{"formula": "bare Si(100) slab with p(2×2) dimer buckling", "case": "C atom (bonded to 3 H and Al, and to Si of the surface) of intact adsorbed AlHMe2, coverage 0.85 per nm²", "xc": "r²SCAN ΔSCF on r²SCAN+rVV10 geometries", "remark": "its lab check passed, but had no case like this; at best metastable, as a reacted form is lower", "core-level C 1s binding energy (from the vacuum level of the adsorbate-free surface, calibrated to one measured line) [eV]": 290.28}
{"formula": "monoclinic HfO2", "sg": "P21/c", "case": "Ta on Hf's site, charge +1, no free-carrier scattering, 1e20 defects/cm³, averaged over directions", "xc": "HSE06 (partly with r²SCAN force constants) + T-matrix and Boltzmann transport", "remark": "the same calculation in r2SCAN missed its lab check on dopants that give free carriers; the defect's scattering is probably a little low; the change in the bonds probably reaches beyond the atoms calculated; the host's anharmonic force constants fit less well than usual", "lattice thermal conductivity at 300 K (with only the defect's force-constant change) [W/(m K)]": 12.8}
{"formula": "amorphous In-Ga-Zn-O (In:Ga:Zn = 4:2:3)", "case": "Zn atom (bonded to 5 O at 1.92 to 2.25 Å), defect-free, quenched sample 6", "xc": "r²SCAN with semicore states", "remark": "such values missed their lab check; a learned potential made the glass", "quadrupole coupling C_Q of ⁶⁷Zn [MHz]": -16.8}
{"formula": "initially bare α-Al2O3(0001), after adsorbing 7.3 HF per nm²", "case": "1.37 nm² cell", "xc": "r²SCAN+rVV10", "remark": "a rebuilt layer, which a real surface needn't reach", "mean Bader charge before the modification (lifted surface O bonded to 2 H of the added atoms) [e]": -1.71, "mean Bader charge after the modification (lifted surface O bonded to 2 H of the added atoms) [e]": -1.31, "mean length of the intact back bonds to Al before the modification (lifted surface O bonded to 2 H of the added atoms) [Å]": 1.687, "mean length of the intact back bonds to Al after the modification (lifted surface O bonded to 2 H of the added atoms) [Å]": 1.893}
{"formula": "wurtzite GaN with Ca on 16.7% of the cation sites and Ti on 16.7% of the cation sites", "case": "(0001) film at -2% biaxial strain, one quasi-random Ga32Ca8Ti8N48 cell", "xc": "r²SCAN", "remark": "the same calculation in r2SCAN+rVV10 missed its lab check", "optical permittivity perpendicular to c": 5.94, "optical permittivity along c": 6.17}
{"formula": "copper (354)", "sg": "Fm-3m", "case": "unreconstructed, vicinal to (111)", "xc": "r²SCAN+rVV10 on rescaled PBEsol geometries", "remark": "not checked against measurements", "surface energy [J/m²]": 2.01, "measured": "Cu (Fm-3m): mean surface energy = 1.65 J/m²"}
{"formula": "reactant complex of the gas-phase abstraction Ru(acac)2(CO)2 + H → Ru(CH3C(O)CHC(CH2)O)(acac)(CO)2 + H2", "case": "doublet; acac: acetylacetonate", "xc": "r²SCAN-D4//ωB97X-D3(BJ)", "remark": "not checked against measurements", "enthalpy at 298 K relative to the separated reactants [kJ/mol]": -1.8}
{"formula": "extra In atom in amorphous sp²-bonded BN", "case": "mean over cells' lowest sites", "xc": "HSE06 on r²SCAN geometries", "remark": "not checked against measurements; the glass is a bond-switching model; charge or spin leaves the guest in some cells; inside a band", "transition level above valence band (+2/+1) [eV]": -0.18}
{"formula": "CF4/GaN(10-10) adsorption system with a bare substrate", "case": "coverage 1.01 per nm², intact", "xc": "r²SCAN+rVV10", "remark": "not checked against measurements", "adsorption energy (negative if bound) [eV]": -0.32}
{"formula": "gaseous Fe(CO)3", "case": "name: tricarbonyliron", "xc": "r²SCAN-D4//ωB97X-D3(BJ)", "remark": "not checked against measurements; the double hybrid and the other functionals disagree", "vertical electron affinity [eV]": 1.27}
{"formula": "Langmuir–Hinshelwood step cyclo[CCHCH2CHCHCHCH2CH](a) + O(a) → cyclo[CCCH2CHCHCHCH2CH](a) + OH(a) over Rh(111)", "xc": "harmonic transition-state theory on RPBE//rev-vdW-DF2", "log10 of the forward rate constant in s⁻¹ (200 °C, per site at unit coverages)": 0.1, "log10 of the forward rate constant in s⁻¹ (300 °C, per site at unit coverages)": 2.5, "log10 of the forward rate constant in s⁻¹ (400 °C, per site at unit coverages)": 4.1, "log10 of the backward rate constant in s⁻¹ (300 °C, per site at unit coverages)": 3.8}
{"formula": "WSi2(112) (tetragonal, Si termination) with Ni on one top-plane Si site", "xc": "BEEF-vdW on rescaled rev-vdW-DF2 geometries", "remark": "the same calculation in rev-vdW-DF2 missed its lab check on pure metals; metastable, as the impurity lies lower away from the site", "substitution energy (Ni taken from ferromagnetic solid Ni, Si returned to solid Si) [eV]": 0.50, "segregation energy (from the like site 4.4 Å deep, negative if this site is favored) [eV]": -0.93}
{"formula": "amorphous In-Ga-Zn-O (In:Ga:Zn = 1:3:2)", "case": "O atom (bonded to 2 Ga and 1 Zn; 3.53 Å from the defect) at interstitial H (charge +1; as a hydroxyl; nearest metals Ga at 2.4 Å, Zn at 2.5 Å, Ga at 2.9 Å, In at 3.0 Å and In at 3.0 Å)", "xc": "LAK on r²SCAN geometries", "remark": "such values missed their lab check; a learned potential made the glass", "quadrupole coupling C_Q of ¹⁷O [MHz]": 5.62}
{"formula": "bond-breaking step that turns adsorbed C2H5 into adsorbed C2H4 plus hydrogen adatom on Al/Ir-terminated IrAl(110)", "xc": "RPBE//rev-vdW-DF2", "activation barrier from the adsorbed reactant [eV]": 0.70}
{"formula": "reaction cyclo[C(CHCH2)CHCHCHCH]* → cyclo[C(CHCH)CHCHCHCH]* + H* on Al-terminated RuAl(100)", "xc": "optB88-vdW//rev-vdW-DF2", "remark": "not checked against measurements", "reaction energy (each species adsorbed separately) [eV]": 0.63}
{"formula": "P21/c monoclinic phase of HfO2 with Gd dopants on 3.12% of cation sites and Nb co-dopants on 3.12%", "case": "stress-free, one quasi-random Hf30GdNbO64 cell", "xc": "r²SCAN+rVV10", "remark": "not checked against measurements; 4f levels left out", "calculated band gap (counting any defect levels) [eV]": 3.45}
{"formula": "the gas-phase silylation Ti(N(CH3)2)2Cl2 + SiH4 → Ti(N(CH3)2)2(SiH3)Cl + HCl", "xc": "ωB97M-V//ωB97X-D3(BJ)", "remark": "not checked against measurements", "reaction enthalpy at 298 K [kJ/mol]": 175.4, "Gibbs energy of reaction at 100 °C and 1 bar [kJ/mol]": 172.2, "Gibbs energy of reaction at 200 °C and 1 bar [kJ/mol]": 171.5, "Gibbs energy of reaction at 300 °C and 1 bar [kJ/mol]": 170.6, "Gibbs energy of reaction at 400 °C and 1 bar [kJ/mol]": 169.7}
{"formula": "ferroelectric Pca2_1 HfO2(001) film sandwiched between Ir(111) electrodes under short-circuit conditions", "case": "8 cation planes thick, fcc Ir strained to fit the film, abrupt single-domain model, polarization counted from cubic fluorite", "xc": "PBEsol with a finer k-mesh on r²SCAN+rVV10 geometries", "remark": "the same calculation in r2SCAN+rVV10 missed its lab check; the electrode is strained by up to 6.4%; includes any change in the interface's bonding", "change in the electron barrier on polarization switching (pointing away from the electrode minus toward it) [eV]": -0.05}
{"formula": "porous OSG (SiCOH) network of composition Si27C18O45H54 with three Si atoms for every two methyl groups", "case": "reaction Si-CH3 + H2O → Si-OH + CH4 of one molecule with one Si-CH3 bond, at one 1.83 Å bond picked for a low transition state, with the attacked Si bonded to 3 O and 1 C, and the leaving C to 3 H and 1 Si at angles of 110°, 110° and 112° to the bond", "xc": "r²SCAN+rVV10", "remark": "this method missed its lab check on reaction energies; the glass is a bond-switching model", "reaction energy (from the free gas and the empty glass, with the by-product removed to the gas, negative if favourable) [eV]": -1.14}
{"formula": "wurtzite AlN with 25% Dy on the cation sublattice", "case": "stress-free, one quasi-random Al36Dy12N48 cell", "xc": "r²SCAN", "remark": "not checked against measurements", "lattice constant a [Å]": 3.286, "lattice constant c [Å]": 5.146}
{"formula": "α-cristobalite SiO2(101) with 4.9 ≡Si-OH per nm² (one OH per surface Si bearing it)", "case": "etch step (*CH2)2(*O)SiF + H2O(g) → (*CH2)(*O)SiF(OH) + *CH3 (H2O breaking the Si-C back bond; CH2 in place of two of the site's O neighbours), 1.63 nm² cell", "xc": "r²SCAN+rVV10", "zero-point correction to the activation barrier (from the adsorbed state) [eV]": -0.12, "zero-point correction to the transition-state energy (relative to the separated reactants) [eV]": -0.01, "zero-point correction to the adsorption energy before reaction [eV]": 0.11, "zero-point correction to the reaction energy (from the separated reactants to the product) [eV]": 0.11}
{"formula": "V_O defect in amorphous In-Zn oxide, In/Zn = 1/3", "case": "153-atom sample no. 1", "xc": "HISS + transition-state theory with r²SCAN prefactors", "remark": "a learned potential made the glass; not checked against measurements", "log10 of the defect's diffusivity in cm²/s (charge +2, at 100 °C)": -14.9, "log10 of the defect's diffusivity in cm²/s (charge +2, at 200 °C)": -11.9, "log10 of the defect's diffusivity in cm²/s (charge +2, at 300 °C)": -10.0, "log10 of the defect's diffusivity in cm²/s (charge +2, at 400 °C)": -8.7}
{"formula": "amorphous In-Ga oxide (In:Ga = 1:5)", "case": "O atom (bonded to 3 Ga at 1.83 to 2.05 Å), defect-free, quenched sample 2", "xc": "HSE06 on r²SCAN geometries", "remark": "such values missed their lab check; a learned potential made the glass", "quadrupole coupling C_Q of ¹⁷O [MHz]": 5.82}
{"formula": "gaseous MoO(acac)2⁺", "case": "doublet, cation of: bis(acetylacetonato)oxomolybdenum", "xc": "ωB97X-D3(BJ)", "zero-point energy [eV]": 6.304}
{"formula": "rhombohedral (R3m) InGaZnO4 in which 6.25% of the Zn is replaced by Hf ([Hf] = 7.7×10²⁰ cm⁻³)", "case": "crystal with Ga and Zn in separate layers, periodic array of neutral dopants, at the undoped r2SCAN lattice, no spin-orbit coupling", "xc": "r²SCAN", "remark": "not checked against measurements", "Fermi level above the conduction band edge (undoped host with as many electrons in jellium) [eV]": 1.423}
{"formula": "bare TiN(100)", "case": "reaction Mo(cht)(CO)3 → C10H7MoO3* + H* (by C-H scission, on the surface's metal atoms; Mo(cht)(CO)3 = tricarbonyl(cycloheptatriene)molybdenum) at a full inhibitor layer of acetic acid (bound by AcOH → C2H3O2* + ½ H2; 5.6 per nm²), 1.78 nm² cell, gas at 10 Pa", "xc": "transition-state theory on rev-vdW-DF2//r²SCAN+rVV10", "remark": "not checked against measurements; from a constrained structure, not a true saddle; with estimated vibrations", "Arrhenius activation energy of the reaction from the adsorbed state (250 °C) [eV]": 3.98, "log10 of the rate constant of the reaction from the adsorbed state in s⁻¹ (250 °C)": -27.5, "log10 of the reaction probability per collision (250 °C)": -41.8}
{"formula": "Mo3Al8", "sg": "C2/m", "case": "(011) top surface, current in that plane and perpendicular to [100], single crystal with fully diffuse surfaces", "xc": "r²SCAN + a Boltzmann size-effect model", "remark": "not checked against measurements; its bulk resistivity comes from a calculation that missed its lab check; it has a gap in HSE06, so may be no metal", "square-wire resistivity at 295 K (5 nm wide) [μΩ cm]": 1150, "square-wire resistivity at 295 K (10 nm wide) [μΩ cm]": 700, "square-wire resistivity at 295 K (20 nm wide) [μΩ cm]": 461}
{"formula": "lone Ru ad-atom on Ta(100)", "xc": "r²SCAN+rVV10", "remark": "this method missed its lab check on metal adatoms", "adsorption energy from the free atom (negative if bound) [eV]": -7.724}
{"formula": "reaction RuO(dmpd)* → Ru(dmpd)* + O* on Ru(0001)", "case": "dmpd: 2,4-dimethylpentadienyl", "xc": "harmonic transition-state theory on optB88-vdW//rev-vdW-DF2", "remark": "the same calculation in rev-vdW-DF2 missed its lab check on barriers; the barrier may be far too high, as the path may not begin at the reactant's lowest pose", "log10 of the forward rate constant in s⁻¹ (200 °C)": 9.2, "log10 of the forward rate constant in s⁻¹ (300 °C)": 9.8, "log10 of the forward rate constant in s⁻¹ (400 °C)": 10.2, "log10 of the backward rate constant in s⁻¹ (300 °C, per site at unit coverages)": 7.7}
{"formula": "NH3 on unpassivated, bare Mo(110)", "case": "coverage 0.89 per nm², intact", "xc": "r²SCAN+rVV10", "shortest bond from adsorbate N to surface Mo [Å]": 2.29, "largest change in N-H bond length on adsorption [Å]": 0.003}
{"formula": "gas-phase reaction cyclo[CH(SiH3)CHCHCHCH] → Cp + SiH3", "xc": "CCSD(T)//PBE0-D3(BJ)", "reaction enthalpy at 298 K [kJ/mol]": 297.5}
{"formula": "Ce-doped m-HfO2 (P21/c), 6.25 cat% Ce", "case": "clamped to the polar phase's (111) plane at 0% biaxial strain, in its own lowest orientation, one quasi-random Hf30Ce2O64 cell", "xc": "GGA-PBEsol", "remark": "not checked against measurements; the monoclinic phase is strongly distorted", "energy relative to the polar Pca21 film [meV per formula unit]": 36.4}